Calculated properties

formula, symmetry, system, theory, result, experiment
FeO, C2/c, -, DFT-r2SCAN, density 5.15 g/cm³; energy above competing phases 173 meV/atom; cohesive energy 5.02 eV/atom; states at Fermi level 0.09 per eV per atom, "FeO (cubic, Fm-3m): cohesive energy 4.8079 eV per atom (0 K); FeO (wüstite, NaCl type, Fm-3m): density 5.7 g/cm³ (iron-deficient Fe1-xO)"
Hg6Si3Se11, P1, -, DFT-r2SCAN, theoretical band gap 1.4 eV, -
GdTa3Ge, Pmmn, -, DFT-r2SCAN, volume 20 Å³ per atom, -
ZrRhBi, F-43m, "gap: HSE06, wavelength: 589, thickness: 500", "PBE with spin-orbit coupling, by independent particles and with the shift to HSE06's gap, at long wavelengths", long-wave refractive index by independent particles with spin-orbit coupling 4.10; long-wave birefringence by independent particles with spin-orbit coupling 0.000, -